First-principles data

formula; space group; system; functional; remark; equilibrium log₁₀[c_pair/(c1 c2)] in dilute solution at 100 °C (c1 and c2 for unpaired atoms, all concentrations per host atom); equilibrium log₁₀[c_pair/(c1 c2)] in dilute solution at 400 °C (c1 and c2 for unpaired atoms, all concentrations per host atom)
Cu; Fm-3m; C-F pair (interstitial C and F on Cu's site), 108-site supercell; RPBE on rescaled r²SCAN geometries; "not checked against measurements; only an order of magnitude, with no vibrational entropy"; 2.6; 1.5